Computed values

crystal, space group, system, method, remark, result
CaLi₂I₄, "C2/m, No. 12", -, r²SCAN+D3(BJ)-ATM, without LO-TO splitting, highest zone-center phonon frequency 323 cm⁻¹
NbTlOBr₄, "C2, No. 5", external pressure of 1 GPa, rVV10, -, volume 26 Å³ per atom
PtLaSi₃, "I4mm, No. 107", -, hybrid DFT (HSE06), -, lowest optical phonon at the zone centre (negative if imaginary) 106.6 cm⁻¹
TiBaP₂S₈, "P3̄, No. 147", -, DFT (r2SCAN), doubtful, static dielectric constant 25
MoTa₃O₆, "R3, No. 146", -, DFT (r2SCAN), -, density of states within about 0.2 eV of the Fermi level 0.537 states/eV per atom
ZnCdMg₂O₄, "P4̄2m, No. 111", -, DFT (r2SCAN), -, hole mass (harmonic mean over directions) 0.878 m_e
BP, P63/mmc, -, GFN1-xTB (tight binding), doubtful: it relaxed to a cell whose proportions differ from the given one's by over 8%, density of states within about 0.2 eV of the Fermi level 0.459 states/eV per atom; mean Fermi velocity 8.634 10⁵ m/s; energy relative to the zinc blende structure 1081 meV/atom
HgCa₂O₂Cl₂, "C2/m, No. 12", -, DFT-PBEsol, -, formation energy -2.1 eV per atom
Hf₃ZrC₄, "Cmmm, No. 65", lattice parameters set to ZrTa₃C₄ values, DFT-PBEsol, -, density of states within about 0.2 eV of the Fermi level 0.137 states/eV per atom
Cs2AgBiBr6, Fm-3m, +1.5% biaxial strain in the (001) plane, DFT (r2SCAN), -, "energy relative to the unstrained cell 1.947 meV/atom; mean in-plane stress, positive in tension 0.582 GPa"
Ti2TaBi, P4/mmm, -, TM, -, formation energy -0.2 eV per atom
TiVS3Se, Cm, -, HSE03, -, net magnetic moment 0.2 μB per atom